Compound & Symmetry & Theory & Result \\
\hline
Sr2CdReO6 & #12 & r²SCAN shifted to the HSE06 gap & n (E ∥ b, λ = 589 nm) 1.94; refractive index at 589 nm for light polarized at 21° to a 2.14; refractive index at 56° from [001] at a wavelength of 589 nm 2.20 \\
Cr2O(PO4)2 & #62 & HSE06 & theoretical lowest direct bandgap 0.54 eV \\
Mg5PdGa4 & P4/mmm & r2SCAN & Mg–Pd nearest-neighbor distance 2.74 Å; Mg–Ga nearest-neighbor distance 2.86 Å \\
VCoNi & #63 & r2SCAN & DOS(EF) 0.45 per eV per atom \\
Ta4Mo3Rh & #47 & r2SCAN & occupation n_5d per Ta atom 3.8; occupied Ta 5d band centre relative to EF -2.50 eV; occupation n_4d per Mo atom 5.4; occupied Mo 4d band centre relative to EF -2.19 eV; occupation n_4d per Rh atom 8.2; occupied Rh 4d band centre relative to EF -3.57 eV \\
Ag3IO6 & #12 & r2SCAN & theoretical lowest direct bandgap 0.43 eV; theoretical band gap including spin-orbit coupling 0.29 eV \\
Ca2MoN3 & C2/c & r2SCAN & Mo–N nearest-neighbor distance 1.84 Å; Ca–N nearest-neighbor distance 2.40 Å \\
Fr2N2Br & C2/m & r²SCAN+rVV10 & atomic volume 30.7 Å^3/atom \\